Mn2CoGaN (C2/m, monoclinic) / DFT-r2SCAN / d_NN(Co–N): 1.93 Å / d_NN(Mn–N): 1.95 Å / d_NN(Mn–Ga): 2.69 Å
CaY2HfN4 (P2/m, monoclinic) / DFT-r2SCAN / Im ε_inter at ħω = 0.5 eV: 0.50 / Im ε_inter at ħω = 0.75 eV: 0.37 / Im ε_inter at ħω = 1 eV: 1.6 / Im ε_inter at ħω = 1.25 eV: 4.6 / Im ε_inter at ħω = 1.5 eV: 6.0 / Im ε_inter at ħω = 2 eV: 5.7
BaLaAu2Sn2 (P-3m1, trigonal) / DFT-r2SCAN / N_5d(E_F) of Ba in states/(eV·Ba atom): 0.37 / N_5d(E_F) of La in states/(eV·La atom): 0.48 / N_4f(E_F) of La in states/(eV·La atom): 0.080 / N_5d(E_F) of Au in states/(eV·Au atom): 0.11 / N_5s(E_F) of Sn in states/(eV·Sn atom): 0.009 / N_5p(E_F) of Sn in states/(eV·Sn atom): 0.67
TiTa2Se4S2 (P3m1, trigonal) / r²SCAN+rVV10 / net spin moment: 0.17 μB/atom
Hf4AuAlN2 (P-6m2) / DFT-r2SCAN / V_zz(Al): -4.72 ×10²¹ V/m² / quadrupole asymmetry parameter for aluminum: 0.00 / unsigned quadrupole coupling constant (QCC) of Al: 16.7 MHz / highest NQR transition frequency for Al: 5.02 MHz / V_zz(N): -0.44 ×10²¹ V/m² / quadrupole asymmetry parameter for nitrogen: 0.00
CsK5Ru2O9 (Pnma, orthorhombic) / DFT-HSE06 / calculated minimum direct band gap: 2.06 eV
K4MgH6 (P4/mnc) / r²SCAN shifted to the HSE06 gap / refractive index extrapolated to infinite wavelength: 1.62 / high-frequency dielectric constant: 2.61 / refractive index at 589 nm: 1.66 / long-wavelength refractive-index anisotropy: 0.010 / 589 nm birefringence: 0.011 / Abbe number V_d: 19
CsYSnI6 (P312) / DFT-HSE06 / calculated bandgap energy: 3.43 eV